Formula  Symmetry  Case  Theory  Remark  Result
ferroelectric NbLiO₃  -  Y substituting for Nb (Y_Nb), 1 in 8  r2SCAN+rVV10  doubtful: it includes the strain energy of another functional's geometry  substitution energy 3.80 eV
Co₂TaB₄  #71  (001)-oriented surface, 12.4 Å film  v2-sregTM  -  work function 5.07 eV
GaNbF₆  #149  neutral Ga interstitial (Gaᵢ), 24-atom cell, from the pure elements  SevenNet-0 (machine-learned potential)  doubtful: it relaxed to a cell whose proportions differ from the given one's by over 8%  defect formation energy -0.01 eV
Ti₂HfGeO₈  #25  N substituting for O (N_O) (site 6 of 8), 1 in 32  r2SCAN+D3(BJ)  -  substitution energy 4.63 eV
Cu₅Ge  #12  (100)-oriented surface, 7.6 Å film  r²SCAN  doubtful  density of states within about 0.2 eV of the Fermi level 0.256 states/eV per atom
CdLiAgSiSe₂S₂  #1  -  optB86b-vdW  doubtful  hole mass (harmonic mean over directions) 1.019 m_e
Y4GaAsS2  P2/m  neutral As vacancy, 32-atom cell  mTASK  -  density of states within about 0.4 eV of the Fermi level 0.235 states/eV per atom
Sc4C2SbP  P-6m2  Bi substituting for Sb, 1 in 4  DFT-LDA  -  density of states within about 0.4 eV of the Fermi level 0.259 states/eV per atom